2H-MoS2, selenium–carbon complex (Se(S)–C(S)), 2H polytype, at the measured lattice, charge 0, atom: Mo with 1 C at 2.02 Å, 4 S at 2.40 to 2.41 Å and 1 Se at 2.55 Å, 2.0 Å from the defect
functional: HSE06 ΔSCF on r2SCAN geometries
remark: such values missed their lab check, which had only other elements
core-level Mo 3d binding-energy shift (relative to the perfect crystal): -0.22 eV